First-principles data

Within r²SCAN+rVV10, the reaction Si2H6(g) → SiH3* + SiH3* (dissociative adsorption; the two halves go to the two atoms of one dimer) at whichever two nearby dimer atoms give the lowest path (bare Si and bare Si) on clean Si(001)-2×1 (2.36 nm² cell) (remark: this method missed its lab check on barriers; a lower path may exist) is found to have an Ea (relative to the adsorbed state) of 0.67 eV, an ETS relative to separated reactants of 0.03 eV, a ΔE‡_rev of 2.60 eV and an effective energy barrier (largest climb from any state to any later state on the path) of 0.67 eV.
The reaction O-WF5* + Si2H6 → O-WHF4* + SiH2(SiH3)F (ligand swap with a co-reactant; following O-H* + WF6 → O-WF5* + HF; the grafted W is bonded to one O of the surface) on OH-terminated α-cristobalite SiO₂(101), 4.9 single SiOH/nm² (1.63 nm² cell) was studied in ωB97M-V//r²SCAN+rVV10 (remark: not checked against measurements), where its Ea (relative to the adsorbed state) equals 1.13 eV, its ETS relative to separated reactants equals 0.72 eV, its reverse activation barrier measured from the adsorbed final state equals 0.83 eV and its effective energy barrier including the desorption step (largest climb from any state to any later state) equals 1.13 eV.